DFT results

Tl2Nb6VCl18 [R-3], (10-11) surface, ending in Cl over 2 Cl, from the bulk band edges by r²SCAN+U -> electron affinity 4.0 eV
monoclinic CuNb2O6 [P21/c], (011) surface, ending in O over O, Nb, O, NbO, 2 O, O and Nb, from the bulk band edges by HSE06 hybrid DFT -> electron affinity 5.9 eV
Ag2CuPSe4(110) slab [I-4, No. 82], top layer Se, then AgCu, from the bulk band edges by HSE06 hybrid DFT -> electron affinity 5.2 eV
MgFeF4 [Cmmm], (100) surface, ending in F over MgFeF2, from the bulk band edges by r²SCAN+U -> electron affinity 2.4 eV
AsRhV(210) slab [Pnma, No. 62], top layer As, then V, from the bulk band edges by r2SCAN meta-GGA -> electron affinity 4.4 eV
pekovite (B2O8Si2Sr), (101) facet, top layer a half layer of O, then Sr, from the bulk band edges by r2SCAN meta-GGA -> electron affinity 0.7 eV
Ba2O3Pt(110) slab [Immm, No. 71], top layer Ba2PtO2, then O, from the bulk band edges by r2SCAN meta-GGA -> electron affinity 2.8 eV
AlCl3(110) slab [C2/m, No. 12], top layer Cl, then Al, from the bulk band edges by HSE06 hybrid DFT -> electron affinity 3.3 eV